{"formula": "amorphous Ta1O1.82N0.45 on InP", "xc": "dielectric-dependent PBE0", "remark": "a learned potential made the glass; this method failed its lab check", "theoretical insulator gap [eV]": 4.175}
{"formula": "amorphous Ge0.9Ta0.1O2.05 on GaN", "xc": "dielectric-dependent PBE0", "remark": "a learned potential made the glass", "theoretical insulator gap [eV]": 6.635}
{"formula": "amorphous Al₀.₆Ga₀.₄O₁.₅ on top of SiGe₃", "xc": "dielectric-dependent PBE0", "remark": "a learned potential made the glass; this method failed its lab check", "theoretical insulator gap [eV]": 6.085}
{"formula": "amorphous Si₂Tb₂O₇ on top of GaN", "xc": "dielectric-dependent PBE0", "remark": "a learned potential made the glass; 4f levels left out", "theoretical insulator gap [eV]": 7.242}
{"formula": "amorphous Zr₀.₈Hf₀.₂O₁.₂₂N₀.₅₂ on top of Ge", "xc": "dielectric-dependent PBE0", "remark": "a learned potential made the glass; this method failed its lab check", "theoretical insulator gap [eV]": 3.989}
{"formula": "amorphous Al₀.₆Si₀.₄N₁.₁₃ on top of Si", "xc": "dielectric-dependent PBE0", "remark": "a learned potential made the glass; this method failed its lab check", "theoretical insulator gap [eV]": 4.251}
{"formula": "amorphous Ta1O2.14N0.24 on monolayer MoS2", "xc": "dielectric-dependent PBE0", "remark": "a learned potential made the glass; this method failed its lab check", "theoretical insulator gap [eV]": 4.781}
{"formula": "amorphous Ta₀.₈B₀.₂O₂.₃ on top of Si₃Ge", "xc": "dielectric-dependent PBE0", "remark": "a learned potential made the glass; this method failed its lab check", "theoretical insulator gap [eV]": 5.848}
{"formula": "amorphous Be₀.₅Si₀.₅O₁.₂₉N₀.₁₄ on top of Si", "xc": "dielectric-dependent PBE0", "remark": "a learned potential made the glass; this method failed its lab check", "theoretical insulator gap [eV]": 8.281}
{"formula": "amorphous Ti₀.₉Sn₀.₁O₂ on top of GaN", "xc": "dielectric-dependent PBE0", "remark": "a learned potential made the glass", "theoretical insulator gap [eV]": 4.691}
{"formula": "amorphous LaTaO4 on monolayer MoSe2", "xc": "dielectric-dependent PBE0", "remark": "a learned potential made the glass; this method failed its lab check", "theoretical insulator gap [eV]": 5.797}
{"formula": "amorphous Ga0.8B0.2O1.09N0.27 on 4H-SiC", "xc": "dielectric-dependent PBE0", "remark": "a learned potential made the glass", "theoretical insulator gap [eV]": 4.324}
{"formula": "amorphous Be₀.₆Si₀.₄O₁.₄ on top of GaN", "xc": "dielectric-dependent PBE0", "remark": "a learned potential made the glass", "theoretical insulator gap [eV]": 8.683}
{"formula": "amorphous La0.9Sn0.1O1.55 on GaN", "xc": "dielectric-dependent PBE0", "remark": "a learned potential made the glass", "theoretical insulator gap [eV]": 4.792}